DFT results

crystal, system, method, remark, energy relative to 0.5 anatase TiO2 + 0.5 rutile SnO2 [meV per formula unit]
anatase-type TiO2–SnO2 superlattice with (001) stacking, "repeating sequence of 2 then 2 cation planes, unstressed cell", HSE06 on r2SCAN+rVV10 geometries, not checked against measurements, 184.2